Calculated properties

Crystal  Symmetry  Case  Functional  Surface energy [J/m²]
NaSc3S4  R-3m  (0001) surface  DFT (PBEsol)  0.66